Crystal; Case; Theory; Remark; log10 of the Cu(111)/SiOCH uptake rate ratio at 150 °C; log10 of the Cu(111)/SiOCH uptake rate ratio at 350 °C
pristine Cu(111) against a methylated amorphous SiO2 model of SiOCH bearing 2.8 Si-CH3 and 1.4 OH groups per nm²; "initial uptake of (ethylcyclopentadienyl)(pyrrolyl)ruthenium after the inhibitor (dimethylamino)trimethylsilane (100 Pa; a full layer wherever it stays), 10 Pa precursor partial pressure"; transition-state theory on r2SCAN+rVV10 (no better than guessing on published processes); "this method missed its lab check on sticking probabilities; first steps on ideal surfaces, not a film's selectivity; one patch of a glass that a learned potential made; the slab may have a lower form; this approach missed its lab check on selectivity; uptake on Cu(111) may be too high; uptake on SiOCH is rough"; 18.7; 9.7